formula & space group & theory & wavenumber of the lowest-lying optical phonon at the Brillouin zone centre (negative if imaginary) [1/cm] & phonon-limited in-plane resistivity ρ$_{ab}$ at 300 K [μΩ cm] & phonon-limited resistivity along the c axis at 300 K [μΩ cm] & λ$_e$-ph & electronic mean free path ℓ at 300 K [nm] \\
\hline
NbAu$_2$Ag & P4/mmm & PBEsol & 77.50 & 11.02 & 20.38 & 0.427 & 7.443 \\